First-principles data

compound, symmetry, system, theory, remark, isotropic component of the aluminum-27 hyperfine interaction [MHz], ²⁷Al dipolar hyperfine coupling b (A_∥ = a_iso + 2b) [MHz]
alpha-Al2O3, R-3c, "Hf on Al's site next to N on O's site, charge +1, spin 1/2, about C1 symmetry, nucleus: Al with 5 O at 1.86 to 2.00 Å and 1 N at 1.91 Å, 1.91 Å from the atom with the most spin", PBEsol on HSE06 geometries, the isotropic part lacks core polarization, -18.1, 1.08
wurtzite AlN, P63mc, "C on N's site next to Ga on Al's site, charge 0, spin 1/2, about C1 symmetry, nucleus: Al with 3 N at 1.88 to 1.91 Å and 1 C at 1.94 Å, 1.94 Å from the atom with the most spin", HSE, the isotropic part lacks core polarization, -20.0, 2.94